Calculated properties

## In2AlAsSb2 (I-4m2), neutral Al_i defect, 30-atom cell, μ_i = μ_i(pure element)
r2SCAN+rVV10 results
formation energy: 2.5 eV

## Mn2FePt3Ni6 (P4/mmm), Co_Ni defect (next to 4 Mn, 4 Ni and 4 Pt), 1 of 24 replaced
SOGGA results
density of states within about 0.4 eV of the Fermi level: 0.967 states/eV per atom
spin polarisation near the Fermi level: -6.40 %
net spin moment of the cell: 58.93 μB
largest spin moment on one atom: 3.361 μB

## Pb6Se5Te (P-3m1), (10-10) surface, 3.8 Å film
PET-OMAD-S (machine-learned potential) results
surface energy: 0.5 J/m²

## MnVSe3 (Pm), neutral Vac_Se defect (next to 3 V), 30-atom host supercell
r2SCAN+rVV10 results
density of states within about 0.4 eV of the Fermi level: 0.494 states/eV per atom
spin polarisation near the Fermi level: 1.04 %
net spin moment of the cell: 0.382 μB
largest spin moment on one atom: 4.022 μB

## USeO5 (P21/m), 2D slab, layer number N = 1
rVV10 results
cleavage energy: 0.5 J/m²

## Zr2SbP (P63/mmc), (11-20) surface, 5.7 Å film
BEEF-vdW results
remark: doubtful: it includes the strain energy of another functional's geometry
surface energy: 1.5 J/m²

## SrPb2F6 (Immm), (001)-oriented surface, slab thickness = 12.4 Å
r2SCAN+rVV10+SOC results
ionization energy: 6.5 eV

## PuRh3 (Pm-3m)
DFT (PBEsol) results
remark: doubtful: the reference from which the result counts may be unsound
formation energy: -0.2 eV per atom
observed: formation enthalpy -198 kJ/mol (298 K, Knudsen effusion mass spectrometry)

## CsRbAuP (Ama2), (010)-oriented surface, slab thickness = 7.6 Å
r2SCAN meta-GGA results
work function: 1.7 eV

## FePtNi4 (P2/m)
r2SCAN+rVV10 results
volume: 12 Å³ per atom

## Al3Pd2U (No. 191), neutral Pd antisite on the U site, 36-atom supercell
DFT (PBEsol) results
remark: not the ground state
mean outward shift of the defect site's first shell of neighbours: -0.023 Å
largest shift of a host atom: 0.119 Å

## NaNbRhIn (F-43m)
r2SCAN+SOC results
remark: doubtful
electron effective mass: 0.20 electron masses

## HfZr3NbN5 (I4mm), (110)-oriented surface, slab thickness = 9.0 Å
r2SCAN+D3(BJ) results
work function: 2.2 eV

## Ni5O8 (C2/m)
DFT (PBEsol) results
remark: not the ground state
magnetic moment: 0.2 μB per atom

## ordered Sc0.5Ga0.5N (Cm), (010)-oriented surface, slab thickness = 6.7 Å
r2SCAN meta-GGA results
surface energy: 1.5 J/m²

## YLuS3 (Cmcm)
DFT (PBEsol) results
transverse speed of sound in a polycrystal: 1.867 km/s
elastic Debye temperature: 227.2 K

## Au4Cu3Zn (C2/m), Pd_Cu defect (next to 8 Au and 4 Zn), 1 of 12 replaced
HSE06 hybrid DFT results
substitution energy: -0.5 eV

## HfNbIn (I4mm), (110)-oriented surface, slab thickness = 12.5 Å
r2SCAN meta-GGA results
mean distance to the nearest neighbour: 2.895 Å
distance between the film's outermost nuclei: 10.76 Å
shortest distance between two atoms: 2.820 Å

## TaAsO5 (P4/n), (100)-oriented surface, slab thickness = 16.6 Å
r2SCAN meta-GGA results
ionization energy: 8.1 eV

## Ni2AuAgSn4 (C2/m), neutral Au-on-Ni antisite, 32-atom cell
DFT (PBEsol) results
density of states within about 0.4 eV of the Fermi level: 0.413 states/eV per atom

## MnNi2Zn (Fm-3m), Au_Ni defect, 1 of 16 replaced
r2SCAN meta-GGA results
substitution energy: 0.6 eV

## Ag9AuSn4 (P1), mid pair
r2SCAN+SOC results
remark: doubtful: it includes the strain energy of another functional's geometry
interaction energy of the pair (negative for attraction): -0.008 eV

## A15 V3Sn, Cr_Sn defect, 1 of 8 replaced
AM05 results
remark: doubtful: it includes the strain energy of another functional's geometry
substitution energy: 0.3 eV

## YScInN3 (Pmmn), (010)-oriented surface, slab thickness = 4.7 Å
SCAN+rVV10 results
electron affinity: 2.3 eV

## Rb2Zn2OS2 (C2/m), neutral O_i defect, 28-atom host supercell
HSE06 hybrid DFT results
calculated widest gap near the Fermi level: 3.214 eV
calculated gap between filled and empty levels: 3.214 eV

## MoSi7C8 (I-4m2), Ge_Si defect (site 1 of 2), 1 of 14 replaced
DFT-LDA results
density of states within about 0.4 eV of the Fermi level: 0.259 states/eV per atom
net spin moment of the cell: 0.000 μB
largest spin moment on one atom: 0.000 μB

## CoAsS (Pmn21), Se_S defect, 1 of 8 replaced
DFT-LDA results
density of states within about 0.4 eV of the Fermi level: 0.186 states/eV per atom

## Sn2Si3C2Ge3 (C2), neutral V_Si defect (site 1 of 2), 30-atom host supercell
r2SCAN meta-GGA results
mean outward shift of the defect site's first shell of neighbours: 0.384 Å
largest shift of a host atom: 1.408 Å

## MoInO4 (Cmmm), (010) surface, 6.8 Å film
PBEsol+U+SOC results
ionization energy: 5.8 eV

## Cd6S5Se (C222)
PET-OMAD-S (machine-learned potential) results
volume: 25 Å³ per atom

## Sr2Ir5Ge4 (Fmmm)
r2SCAN meta-GGA results
density of states within about 0.4 eV of the Fermi level: 0.340 states/eV per atom

## TaNb2Ge2 (P4/mbm), (100)-oriented surface, slab thickness = 3.4 Å
PBEsol+DMFT results
largest lasting moment of a d shell in the paramagnet: 0.128 μB
largest instantaneous moment of a d shell: 1.769 μB
mass enhancement of the quasiparticles: 1.088